crystal & system & functional & remark & result \\
\hline
β-Si3N4(0001) surface with 6.0 NH2 and 6.0 NH groups per nm² & Ga atom (bonded to 3 C, and to N of the surface) of intact adsorbed GaMe3, 0.67 nm⁻² coverage & HSE06 ΔSCF on r²SCAN+rVV10 geometries & its lab check passed, but had no case like this; its calibration, in a metal, may not carry over & binding energy E_b of the gallium 2p3/2 level with respect to the vacuum level of the surface without adsorbates (calibrated to one measured line) 1120.03 eV \\
bare non-crystalline InGaZnO4 & surface Ga atom (bonded to 3 O, and to F of the adsorbate; 1.1 Å below the adsorbate-free surface's top heavy atom) beside intact adsorbed MoF6, 0.86 nm⁻² coverage & PBEsol ΔSCF on r²SCAN+rVV10 geometries & its lab check passed, but had no case like this; one small patch, and a learned potential made the glass; partly dissociated, with a bond stretched by over 18%; its calibration, in a metal, may not carry over; a bond of the surface opens & binding energy E_b of the gallium 2p3/2 level with respect to the vacuum level of the surface without adsorbates (calibrated to one measured line) 1123.76 eV \\
hydroxylated m-HfO2(-111) slab with 2.3 singly coordinated and 2.3 bridge-bonded OH groups per nm² of surface & Ga atom (bonded to 3 C, and to O of the surface) of intact adsorbed GaEt3, 0.76 nm⁻² coverage & r²SCAN ΔSCF on r²SCAN+rVV10 geometries & its lab check passed, but had no case like this; its calibration, in a metal, may not carry over & binding energy E_b of the gallium 2p3/2 level with respect to the vacuum level of the surface without adsorbates (calibrated to one measured line) 1120.97 eV \\
clean Si(100)-p(2×2) with buckled dimers & Ga atom (bonded to 3 C, and to Si of the surface) of intact adsorbed GaMe3, 0.85 nm⁻² coverage & PBEsol ΔSCF on r²SCAN+rVV10 geometries & its lab check passed, but had no case like this; its calibration, in a metal, may not carry over; at best metastable, as a reacted form is lower & binding energy E_b of the gallium 2p3/2 level with respect to the vacuum level of the surface without adsorbates (calibrated to one measured line) 1120.10 eV \\
clean (111) surface of iridium & Ga atom (in C2H6Ga; bonded to 2 C, and to 3 Ir of the surface) of the adsorbed product of the step GaMe3 → GaMe2* + Me*, 0.98 nm⁻² coverage & RPBE ΔSCF on r²SCAN+rVV10 geometries & its lab check passed, but had no case like this; its calibration, in a metal, may not carry over; the product may have lower forms & Ga 2p3/2 XPS peak position on a Fermi-referenced binding-energy scale calibrated with one measured line 1115.91 eV \\
amorphous Al2O3 bearing 7.2 fluorine atoms per square nanometer & Ga atom (in C2H6Ga; bonded to 2 C, and to F of the surface) of reacted GaMe3 (split into C2H6Ga (on F) and CH3 (on Al)), 0.90 nm⁻² coverage & r²SCAN ΔSCF on r²SCAN+rVV10 geometries & its lab check passed, but had no case like this; one small patch, and a learned potential made the glass; the surface is metastable, as it has a lower form; its calibration, in a metal, may not carry over; other products may be lower & binding energy E_b of the gallium 2p3/2 level with respect to the vacuum level of the surface without adsorbates (calibrated to one measured line) 1125.54 eV \\
TiN(111) slab capped by a complete O plane in place of the next N plane, with one O–H bond per three capping O atoms & Ga atom (bonded to 3 C, and to O of the surface) of intact adsorbed GaMe3, 1.08 nm⁻² coverage & PBEsol ΔSCF on r²SCAN+rVV10 geometries & its lab check passed, but had no case like this; an idealized termination; its calibration, in a metal, may not carry over; the hole is probably overscreened in this small cell & Ga 2p3/2 XPS peak position on a Fermi-referenced binding-energy scale calibrated with one measured line 1116.63 eV \\
bare Mo(110) & Ga atom (in C2H6Ga; bonded to 2 C, and to 4 Mo of the surface) of the adsorbed product of the step GaMe3 → GaMe2* + Me*, coverage 0.89 per nm² & PBEsol ΔSCF on r²SCAN+rVV10 geometries & its lab check passed, but had no case like this; its calibration, in a metal, may not carry over; the product may have lower forms & Ga 2p3/2 XPS peak position on a Fermi-referenced binding-energy scale calibrated with one measured line 1116.04 eV \\